Calculated properties

formula & space group & case & theory & remark & E_f [eV per atom] \\
\hline
HfW2N & P4/nmm, No. 129 & - & PET-OMAD-S (machine-learned potential) & - & -0.91 \\
Ga2AlPAs2 & Imm2, No. 44 & - & PBEsol & - & -0.39 \\
Pb3Hf2S7 & I4/mmm, No. 139 & - & r2SCAN & - & -1.06 \\
C8H10O4 & P21, No. 4 & - & r2SCAN+D3(BJ) & - & -0.43 \\
Cd2Al3 & P-3m1, No. 164 & - & PBEsol & - & 0.28 \\
Hf4MoIr3 & I4/mmm, No. 139 & - & HSE06 & doubtful: it includes the strain energy of another functional's geometry & -0.92 \\
RuNi2Al3 & P4/mmm, No. 123 & - & r2SCAN & - & -0.71 \\
Cu3In & Fm-3m & - & PBEsol+SOC & - & 0.03 \\
Cs2Cu2ZrTe4 & P1, No. 1 & - & r2SCAN & - & -0.82 \\
La2MnPt3As4 & P-4m2, No. 115 & spin-polarized, FM & SCAN+rVV10 & - & -1.12 \\
C8H4N2Se2 & P21/c, No. 14 & - & rVV10 & - & 0.09 \\
GaAl3BAs5 & R3m & - & PBEsol & - & -0.19 \\
Cu3Ag & I4/mmm, No. 139 & - & PBEsol & - & 0.08 \\
TiGeO4 & I-4, No. 82 & - & optB88-vdW & doubtful: it includes the strain energy of another functional's geometry & -2.33 \\
Ni2AuCuIn2 & P-6m2 & - & LDA & - & 0.04 \\
HfSn2Te6 & - & sheet & PBEsol & - & -0.27 \\
Mg2CrTaN4 & P2/m & - & r2SCAN & - & -1.24 \\
RbLiH2Br2Cl2 & C2 & C2 order with 22% unlike pairs & PET-MAD-S 1.6 (machine-learned potential) & - & -1.25 \\
Cs4Au2PSb & Amm2 & - & TPSS & - & -0.45 \\
CaCu2Al & R-3m, No. 166 & - & vdW-DF3-opt2 & - & -0.28 \\
La6BiSe8 & Fm-3m, No. 225 & - & PET-OMat-S (machine-learned potential) & - & -1.71 \\
Co7Cu & Imm2, No. 44 & - & r2SCAN & - & 0.04 \\
MnTiBr6 & R-3 & - & PBEsol & - & -1.11 \\
Cu2AuIn & P4/mmm, No. 123 & - & AM05 & - & -0.07 \\